Computed values

| crystal | space group | system | method | result |
|---|---|---|---|---|
| CoSi2 | Fm-3m | fluorite-type structure, under a constant hydrostatic pressure of 8 GPa, in tension along [111], other stresses relaxed, stress and strain counted from the hydrostatic state | RPBE | tensile Cauchy stress σ at a strain of 10% 12.3 GPa; tensile Cauchy stress σ at a strain of 12.5% 16.6 GPa; tensile Cauchy stress σ at a strain of 15% 21.2 GPa; tensile Cauchy stress σ at a strain of 17.5% 25.3 GPa; tensile Cauchy stress σ at a strain of 20% 28.7 GPa; tensile Cauchy stress σ at a strain of 22.5% 31.4 GPa |
| GaAs | #216 | periodically ordered alloy containing 1 Y_Ga per 8 Ga lattice sites, electrically neutral F-43m cell of Ga7YAs8, tensile test along [111], fully relaxed apart from the imposed strain | DFT (PBEsol) | tensile Cauchy stress σ at a strain of 13.2% 8.31 GPa; tensile Cauchy stress σ at a strain of 13.8% 8.24 GPa; tensile Cauchy stress σ at a strain of 14.4% 8.09 GPa; tensile Cauchy stress σ at a strain of 15% 7.73 GPa |